DFT results

SiC (P63mc), As on Si's site at the quadruple Shockley stacking fault (4,4) on (0001), 4H polytype, Zhdanov numbers counted towards the Si face, charge +1, relative to its cubic site in the bulk on the polar fault's lower-energy side by PBEsol on rescaled r²SCAN geometries (VASP) (remark: not checked against measurements; uncertain by about 0.01 eV from the potential step across the fault) => segregation energy E_seg (negative if favourable) in locally hexagonal stacking, 0.9 Å from the fault centre on the anion-face side 0.130 eV, E_seg (cubic stacking, 1.6 Å from the fault midplane toward the cation face) 0.122 eV, relative energy of the site in a cubic-stacked layer 3.5 Å from the fault centre towards the anion-terminated face 0.089 eV
GaAs (gallium arsenide) (No. 216), B replacing Ga at the coherent twin interface with (111) twin plane, rotation-type twin, net charge 0, vs. the equivalent bulk site by PBEsol on rescaled r²SCAN geometries (VASP) (remark: not checked against measurements) => segregation energy E_seg (negative if favourable) in locally hexagonal stacking, 1.2 Å from the fault centre on the anion-face side 0.041 eV, E_seg (cubic stacking, 2.0 Å from the fault midplane toward the cation face) -0.014 eV
Si (silicon) (No. 194), S_Si at the (0001) I3 (T2) stacking fault, q = 0, with respect to the same defect in the bulk by PBEsol on rescaled r²SCAN geometries (VASP) (remark: not checked against measurements) => relative energy of the site with local hexagonal stacking at a distance of 1.2 Å from the middle of the fault 0.090 eV, E_site at d = 2.0 Å from the fault center (cubic layer) -0.017 eV